Computed values

crystal, space group, functional, result
Ho1 O3 V1, P2_1/c, r2SCAN+U, shear modulus 96.2 GPa; Young's modulus 250 GPa; Poisson ratio 0.30; density 7.90 g/cm³; hydrostatic bulk modulus 203 GPa; universal anisotropy index 0.15
Ir3 Pt3 Zr10, P-62m, r2SCAN meta-GGA, shear modulus 48.4 GPa; Young's modulus 132 GPa; universal anisotropy index 0.10
pyrochlore iridate Nd2Ir2O7, -, r2SCAN meta-GGA, shear modulus 83.1 GPa; Young's modulus 220 GPa; universal anisotropy index 0.05
Co6 Y12 Zn1, Im-3, r2SCAN meta-GGA, shear modulus 25.6 GPa; universal anisotropy index 0.12
Al2 Cr1 Ir1, Fm-3m, r2SCAN meta-GGA, shear modulus 72.0 GPa; Young's modulus 191 GPa; universal anisotropy index 5.4
YVO3, P21/c, r2SCAN+U, shear modulus 94.7 GPa; Young's modulus 245 GPa; Poisson ratio 0.29; density 5.55 g/cm³; hydrostatic bulk modulus 198 GPa; universal anisotropy index 0.14
La2Ir4Sb3As, P-4m2, r2SCAN meta-GGA, shear modulus 47.3 GPa; Young's modulus 128 GPa; Poisson ratio 0.35; hydrostatic bulk modulus 145 GPa; universal anisotropy index 0.11; bulk over shear modulus 3.09
As3 Ir6 Si1 Sr1, P-6m2, r2SCAN meta-GGA, shear modulus 55.4 GPa; Young's modulus 153 GPa; universal anisotropy index 3.9
Al2 Mn1 Ni3, P-3m1, r2SCAN meta-GGA, shear modulus 51.7 GPa; Young's modulus 141 GPa; universal anisotropy index 17
Ca2Ni4RhSb3, P-4m2, r2SCAN meta-GGA, shear modulus 20.7 GPa; Young's modulus 58.1 GPa; universal anisotropy index 1.5
B2 Ca1 Ru3, P6/mmm, r2SCAN meta-GGA, shear modulus 77.5 GPa; Young's modulus 207 GPa; universal anisotropy index 0.76
La2 Ni1 Rh1 Sn4, Amm2, r2SCAN meta-GGA, shear modulus 32.0 GPa; Young's modulus 85.2 GPa; Poisson ratio 0.33; universal anisotropy index 0.57